Formula	Symmetry	Method	Remark	E_form [eV atom⁻¹]
Ru-Pd-Ga compound RuPdGa2	Fm-3m	SCAN+rVV10	-	-0.45
MgZn3Se2Te2	C2	PBEsol	-	-0.63
MgSb2	Pna21	PET-OMat-S (machine-learned potential)	-	-0.11
Ga4Se2Te3S	P1	BLYP	doubtful: it includes the strain energy of another functional's geometry	-0.43
Sr2IrZn	R3m	r2SCAN	-	-0.35
BaTaNbF6	P312	optPBE-vdW	-	-2.90
Ti-Cu-Zn-Sn compound TiCuZnSn	Pmmm	PET-OMAD-S (machine-learned potential)	-	-0.24
ZnCdSi2P3As	P1	r2SCAN	-	-0.30
Sr2MgB2S6	C2/m	optB88-vdW	doubtful: it includes the strain energy of another functional's geometry	-1.43
Cd2In2O5	R3m	HSE06	-	-1.31
lithium lanthanum aluminum oxide Li2LaAlO4	I-42m	LDA	-	-3.12
Sc4As3Te	Cmmm	PET-MAD-S 1.6 (machine-learned potential)	-	-1.55
Cs2BaCaZnSe4	Cm	r2SCAN	-	-1.63
WRh5	P-62m	TM	-	-0.17
lithium calcium iridium hydride LiCaIrH6	F-43m	PBEsol	-	-0.61
Nb-Ni-In compound NbNi2In	P4/mmm	SevenNet-0 (machine-learned potential)	-	-0.20
copper zinc indium selenide Cu2ZnIn2Se5	Cm	HSE06	-	-0.64
Sr-Ag-Zn compound Sr2AgZn	Fm-3m	MACE-MPA-0 (machine-learned potential)	-	-0.22
potassium lithium cadmium oxide KLiCdO2	P3m1	LAK	doubtful: it includes the strain energy of another functional's geometry	-1.56
BiSb3Te6	Pm	r2SCAN+D3(BJ)	-	-0.16
Ga3BP4	R3m	PBEsol	-	-0.24
Cd4Se3Te	Pm	revTPSS	-	-0.49
molybdenum vanadium selenide MoVSe4	P-6m2	r2SCAN+D3(BJ)	-	-0.79
iridium aluminum silicide IrAl6Si2	P-62m	HSE06	doubtful: it includes the strain energy of another functional's geometry	-0.33
yttrium scandium aluminum nitride Y2Sc2AlN5	R3m	revTPSS	doubtful: it includes the strain energy of another functional's geometry	-1.66
indium gallium aluminum phosphide In2Ga3AlP6	P3m1	LDA	doubtful: it includes the strain energy of another functional's geometry	-0.33
Mg4ZnS5	I-4m2	PET-OMat-S (machine-learned potential)	-	-1.29
Pb2Cd2S3Te	Pm	HSE06	-	-0.54
Ti3Nb2Zn	Cmmm	WC	doubtful: it includes the strain energy of another functional's geometry	-0.05
Mg-Ag-Cu compound Mg3AgCu2	P-3m1	AM05	-	-0.09
LiAlSe2O8	C2/m	r2SCAN+D3(BJ)	-	-1.49
magnesium silver phosphide MgAgP	P4/nmm	LDA	-	-0.32